Computed values

PdPtSe$_{4}$ (#10), neutral H at an interstitial site, 24-atom cell, from the pure elements
functional: optB88-vdW
remark: doubtful: it includes the strain energy of another functional's geometry
energy of formation: 0.72 eV

Co, (001) film, about 10 Å thick, with Cu for the outermost Co
functional: rVV10
remark: doubtful
N(E) within ~0.2 eV of E$_{F}$: 0.986 states/eV per atom
DOS spin polarization near E$_{F}$: -65.82 %
largest single-site spin moment (m$_{max}$): 1.586 μ_B

CrIn$_{2}$O$_{6}$ (#162)
functional: PBEsol
cell parameter a: 5.208 Å
unit cell dimension c: 4.278 Å
volumetric mass density: 6.241 g cm⁻³
mean nearest-neighbor separation: 1.910 Å
average nearest-neighbor distance around In (CN = 6): 2.162 Å

BrCl$_{3}$Cs$_{2}$Rb$_{2}$ (#25), neutral Li at an interstitial site, under +0.8% of biaxial strain in the (100) plane ({110} on the underlying tetragonal axes), 32-atom cell, from the pure elements
functional: LDA
remark: doubtful: it includes the strain energy of another functional's geometry
energy of formation: 1.26 eV

KHgAs (P63/mmc), (11-20) surface, 9.0 Å film
functional: r2SCAN+D4+SOC
remark: doubtful: it includes the strain energy of another functional's geometry
specific surface energy: 0.43 J m-2

2H-tantalum disulfide, ultrathin sheet, 1 layer
functional: LDA
N(E) within ~0.2 eV of E$_{F}$: 0.751 states/eV per atom

BiGeInTe$_{4}$ (#160)
functional: rVV10
cell parameter a: 4.390 Å
unit cell dimension c: 40.99 Å
volumetric mass density: 6.604 g cm⁻³
mean nearest-neighbor separation: 3.033 Å
average interlayer spacing: 13.66 Å

Heusler Co$_{2}$FeGe(110) slab (#225), 8.0 Å film
functional: MACE-MPA-0 (machine-learned potential)
specific surface energy: 1.70 J m-2

Au$_{4}$CoCuSn$_{2}$ (#107)
functional: MS2
theoretical band gap E$_{g}$: 0.00 eV

cubic strontium chloride(111) slab, 8.0 Å film
functional: PBE+D4
VBM depth below vacuum: 7.24 eV

CGeSi$_{2}$ (#156), neutral Si on the C site, 36-atom cell, from the pure elements
functional: PBE
energy of formation: -0.71 eV

GaAlAs2 (P3m1), (11-20) surface, 6.0 Å film
functional: HSE06@PBE
CBM depth below vacuum: 4.31 eV

2H-tungsten ditelluride, ultrathin sheet, 2 layers
functional: PBE
VBM depth below vacuum: 4.71 eV

beta-MgCl2 (P-3m1)
functional: PBE+D4
shear modulus (VRH average): 14.67 GPa
polycrystalline Young's modulus (Hill): 36.73 GPa
ν$_{H}$: 0.252

ordered ZrS$_{1.5}$Se$_{0.5}$, ultrathin sheet
functional: PBE
CBM depth below vacuum: 5.27 eV

CuLiS$_{2}$(100) slab (#58), 11.7 Å film
functional: PBE
CBM depth below vacuum: 5.32 eV

AlCo$_{8}$NbTi$_{2}$ (#25), Cu dopant on a Co site (site 2 of 4), 1 in 16
functional: PBEsol
cell parameter a: 4.633 Å
length of lattice vector b: 4.650 Å
unit cell dimension c: 6.569 Å
avg. dopant–NN distance (6 neighbors): 2.342 Å
atomic volume change ΔΩ/Ω$_{0}$: 0.580 %

Al$_{3}$CuNi (#156)
functional: PBEsol
N(E) within ~0.2 eV of E$_{F}$: 0.199 states/eV per atom

As$_{2}$CSc$_{2}$Sr$_{2}$ (#187), Ba dopant on a Sr site, 1 in 8
functional: LDA
N(E) within ~0.4 eV of E$_{F}$: 0.424 states/eV per atom

Hf3SiO8 (Cmmm), (100) surface, 9.9 Å film
functional: BLYP
specific surface energy: 1.07 J m-2

Hf$_{5}$N$_{6}$Zr(100) slab (#12), 20.3 Å film
functional: PBEsol
specific surface energy: 1.69 J m-2

LiLaTi2O6 (P4/mmm)
functional: HSE03
theoretical band gap E$_{g}$: 3.28 eV

ordered Ge$_{1.5}$Si$_{1.5}$N$_{4}$ (#174), C dopant on a N site (next to 2 Ge and 1 Si), 1 in 16
functional: MACE-MPA-0 (machine-learned potential)
substitutional energy: 2.66 eV

HfWO4 (Cmmm)
functional: PBEsol
Debye temperature (elastic): 418.0 K